Calculated properties

In2Si2O7 (C2/m), Ti substituting for In, 1 in 8 / PET-OMat-S+D3(BJ) (machine-learned potential) / substitution energy -3.04 eV